Simulation summary

θ-alumina (100) surface, slab thickness = 22.9 Å by DFT-r2SCAN -> conduction band minimum below the vacuum level 1.9 eV; vs experiment: Al2O3 (amorphous): electron affinity = 3 eV
CdPb4Te5, thin (100)-oriented layer, ~8 Å slab cut parallel to {322} of the cubic parent structure, with Se occupying the outermost Te sites by vdW-DF3-opt1 -> conduction band minimum below the vacuum level 4.3 eV